HSE12 run on Sr2UCu2S5 [C2/m, #12] finished: net spin moment = 0.2 Bohr magnetons per atom
HSEsol run on Y2S2Se [Immm, #71] (remark: doubtful) finished: harmonic average of the effective mass of holes over crystal directions = 0.654 m_0
DFT-PBEsol run on TaAu5 [C2/m, #12], (100) slab, film 17.9 angstroms in thickness finished: workfunction = 4.7 eV
DFT-PBEsol run on half-Heusler UNiSn, Zn substitutional on Ni, 1 in every 8 substituted finished: ΔE_sub = 1.2 eV